Simulation summary

## tetragonal Au2CuAl [P4/mmm], constrained to the Pt2CuAl lattice
DFT (PBEsol) results
density of states within about 0.2 eV of the Fermi level: 0.281 states/eV per atom
mean Fermi velocity: 10.86 10⁵ m/s
Drude plasma energy (mean over directions): 8.613 eV
Drude plasma energy (in the basal plane): 8.610 eV
Drude plasma energy (along c): 8.620 eV
resistivity times mean free path, ρλ (mean over directions): 7.816 10⁻¹⁶ Ω m²

## Na2MgGeTe4 [I-42m]
PET-OMAD-S (machine-learned potential) results
remark: without LO-TO splitting
top optical phonon: 259 cm-1

## tetragonal MgCl2 [I-42d]
DFT (PBEsol) results
density: 1.709 g/cm³
mean distance to the nearest neighbour: 2.347 Å
experimental value: MgCl2 (rhombohedral, R-3m): density 2.32 g/cm³

## trigonal Sn2GePb9 [P3m1]
DFT-LDA results
remark: without LO-TO splitting
top optical phonon: 182 cm-1